Computed values

Tl2AcNpSe4 (space group P2/m) was studied in r2SCAN+rVV10 shifted to the HSE06 gap, where its index of refraction at 589 nm for light polarized perpendicular to the ab-plane equals 2.77, its refractive index for 589 nm light polarised parallel to the a-axis equals 2.92 and its refractive index nb at 589 nm equals 3.40. EuSi6ON8 (space group Imm2, orthorhombic) was studied in r2SCAN shifted to the HSE06 gap, where its refractive index for 589 nm light polarised parallel to the a-axis equals 1.92, its refractive index nb at 589 nm equals 1.90 and its refractive index along the c axis at 589 nm equals 1.91. Within r2SCAN shifted to the HSE06 gap, K3NpO2F5 (space group I41/a, tetragonal) is found to have a n⊥c (λ = 589 nm) of 1.57 and a refractive index along the c axis at 589 nm of 1.51. Ba3InB9O18 (space group P63/m) was studied in r2SCAN shifted to the HSE06 gap, where its n⊥c (λ = 589 nm) equals 1.72 and its refractive index along the c axis at 589 nm equals 1.63. Within r2SCAN shifted to the HSE06 gap, Eu5Ru2O12 (space group C2/m) is found to have an index of refraction at 589 nm for light polarized 41° from the c-axis of 2.70, an index of refraction at 589 nm along a principal axis tilted 41° from b of 3.11 and a RI at 589 nm (almost normal to the bc plane) of 3.21. C2H9AgN2O2 (space group P21/c, monoclinic) was studied in r2SCAN+rVV10 shifted to the HSE06 gap, where its refractive index nb at 589 nm equals 1.63, its 589 nm refractive index along an indicatrix axis inclined at 34° to a equals 1.68 and its index of refraction at 589 nm for light polarized 17° from the c-axis equals 1.80. VSb4O12 (space group P1, triclinic) was studied in r2SCAN+U shifted to the HSE06 gap, where its index of refraction at 589 nm for light polarized 12° from the c-axis equals 2.08, its index of refraction at 589 nm along a principal axis tilted 45° from b equals 2.10 and its 589 nm refractive index along an indicatrix axis inclined at 42° to a equals 2.18. NaUVO6 (space group P21/c) was studied in r2SCAN shifted to the HSE06 gap, where its index of refraction at 589 nm for light polarized 40° from the c-axis equals 2.01, its refractive index nb at 589 nm equals 2.04 and its 589 nm refractive index along an indicatrix axis inclined at 32° to a equals 2.08. Cs2USe2Br2 (space group I4/mmm, tetragonal) was studied in r2SCAN+rVV10 shifted to the HSE06 gap, where its n⊥c (λ = 589 nm) equals 2.67 and its refractive index along the c axis at 589 nm equals 1.92. K2PdICl3 (space group Amm2, orthorhombic) was studied in r2SCAN+rVV10 shifted to the HSE06 gap, where its refractive index for 589 nm light polarised parallel to the a-axis equals 1.71, its refractive index nb at 589 nm equals 2.04 and its refractive index along the c axis at 589 nm equals 2.14. Within r2SCAN+rVV10 shifted to the HSE06 gap, ThTeS (space group Pnma, orthorhombic) is found to have a refractive index for 589 nm light polarised parallel to the a-axis of 3.81, a refractive index nb at 589 nm of 3.89 and a refractive index along the c axis at 589 nm of 3.68. Within r2SCAN+rVV10 shifted to the HSE06 gap, Rb2NbI4Br2 (space group C2/m, monoclinic) is found to have a refractive index nb at 589 nm of 2.28, an index of refraction at 589 nm for light polarized 7° from the c-axis of 2.32 and a RI at 589 nm (almost normal to the bc plane) of 2.41. Within r2SCAN+U+rVV10 shifted to the HSE06 gap, RaFeCl4 (space group I4122, tetragonal) is found to have a n⊥c (λ = 589 nm) of 1.67 and a refractive index along the c axis at 589 nm of 1.70. C12H14BrCuN2 (space group P-1, triclinic) was studied in r2SCAN+rVV10 shifted to the HSE06 gap, where its 589 nm refractive index along an indicatrix axis inclined at 31° to a equals 1.65, its index of refraction at 589 nm along a principal axis tilted 41° from b equals 1.91 and its index of refraction at 589 nm for light polarized 37° from the c-axis equals 2.02. Within r2SCAN+rVV10 shifted to the HSE06 gap, C4H12Cl2PdS2 (space group P21/c, monoclinic) is found to have a refractive index nb at 589 nm of 1.83, a 589 nm refractive index along an indicatrix axis inclined at 23° to a of 1.86 and an index of refraction at 589 nm for light polarized 53° from the c-axis of 1.98. Tl4CdI6 (space group P4/mnc, tetragonal) was studied in r2SCAN shifted to the HSE06 gap+SOC, where its n⊥c (λ = 589 nm) equals 2.82 and its refractive index along the c axis at 589 nm equals 2.85. Pd3P2Se6S2 (space group P-3m1, trigonal) was studied in r2SCAN+rVV10 shifted to the HSE06 gap, where its n⊥c (λ = 589 nm) equals 3.09 and its refractive index along the c axis at 589 nm equals 3.22. Experiment gives NaLaMo2O8 (I41/a) a refractive index of 1.97 (single crystal, approximate, 1-10% Nd-doped laser crystal). scheelite-type NaLaMo2O8 (space group I-4) was studied in r2SCAN shifted to the HSE06 gap, where its n⊥c (λ = 589 nm) equals 2.12 and its refractive index along the c axis at 589 nm equals 2.07. LiPdCl4 (space group P21/c, monoclinic) was studied in r2SCAN+rVV10 shifted to the HSE06 gap, where its refractive index along the c axis at 589 nm equals 2.50, its index of refraction for 589 nm light polarized perpendicular to the bc-plane equals 2.66 and its refractive index nb at 589 nm equals 4.56. Tl3DyAs2O6 (space group P-3m1, trigonal) was studied in r2SCAN shifted to the HSE06 gap, where its n⊥c (λ = 589 nm) equals 2.25 and its refractive index along the c axis at 589 nm equals 2.30. IrAsS (space group Pca21, orthorhombic) was studied in r2SCAN shifted to the HSE06 gap, where its refractive index for 589 nm light polarised parallel to the a-axis equals 3.86, its refractive index nb at 589 nm equals 3.86 and its refractive index along the c axis at 589 nm equals 3.87. Within r2SCAN+rVV10 shifted to the HSE06 gap, (H3O)2SO4·6H2O (space group Cc, monoclinic) is found to have an index of refraction at 589 nm for light polarized perpendicular to the ab-plane of 1.42, a refractive index nb at 589 nm of 1.45 and a refractive index for 589 nm light polarised parallel to the a-axis of 1.45. Within r2SCAN shifted to the HSE06 gap, RbTa(PO4)2 (space group P-3, trigonal) is found to have a n⊥c (λ = 589 nm) of 1.69 and a refractive index along the c axis at 589 nm of 1.71. K2SmMoO4(PO4) (space group Ibca) was studied in r2SCAN shifted to the HSE06 gap, where its refractive index for 589 nm light polarised parallel to the a-axis equals 1.73, its refractive index nb at 589 nm equals 1.76 and its refractive index along the c axis at 589 nm equals 1.73. Within r2SCAN+rVV10 shifted to the HSE06 gap, CsTl2HCl4 (space group Fmm2, orthorhombic) is found to have a refractive index for 589 nm light polarised parallel to the a-axis of 2.14, a refractive index nb at 589 nm of 1.89 and a refractive index along the c axis at 589 nm of 1.98. Within r2SCAN+U+rVV10 shifted to the HSE06 gap, FrMoCl6 (space group C2/c) is found to have a refractive index at 589 nm nearly normal to the ab plane of 2.58, a 589 nm refractive index along an indicatrix axis inclined at 8° to a of 2.83 and a refractive index nb at 589 nm of 2.91. Within r2SCAN+rVV10 shifted to the HSE06 gap, CsTlB2Cl8 (space group R-3, rhombohedral) is found to have a n⊥c (λ = 589 nm) of 1.76 and a refractive index along the c axis at 589 nm of 1.75. Within r2SCAN+U shifted to the HSE06 gap, BiV5O10 (space group P1, triclinic) is found to have a 589 nm refractive index along an indicatrix axis inclined at 29° to a of 2.38, an index of refraction at 589 nm along a principal axis tilted 29° from b of 2.54 and a refractive index at 589 nm nearly normal to the ab plane of 3.17. InCrS3 (space group Cmc21, orthorhombic) was studied in r2SCAN+rVV10 shifted to the HSE06 gap, where its refractive index for 589 nm light polarised parallel to the a-axis equals 3.15, its refractive index nb at 589 nm equals 2.95 and its refractive index along the c axis at 589 nm equals 3.36. Within r2SCAN+rVV10 shifted to the HSE06 gap, Nb3SIBr3Cl3 (space group P3m1, trigonal) is found to have a n⊥c (λ = 589 nm) of 2.38 and a refractive index along the c axis at 589 nm of 2.62. Tl2ReBr2Cl4 (space group I4/mmm, tetragonal) was studied in r2SCAN+rVV10 shifted to the HSE06 gap, where its n⊥c (λ = 589 nm) equals 2.24 and its refractive index along the c axis at 589 nm equals 2.29. KTl3Zn2F8 (space group P-3m1, trigonal) was studied in r2SCAN shifted to the HSE06 gap, where its n⊥c (λ = 589 nm) equals 1.69 and its refractive index along the c axis at 589 nm equals 1.72.